Calculated properties

monoclinic IrO₅SrZn (C2/c) by DFT-r2SCAN (remark: elastically unstable) → elastic constant (C11) 146 GPa, elastic constant (C12) 69.6 GPa, elastic constant (C13) 66.1 GPa, elastic constant (C22) 211 GPa, elastic constant (C23) 79.2 GPa, elastic constant (C33) 219 GPa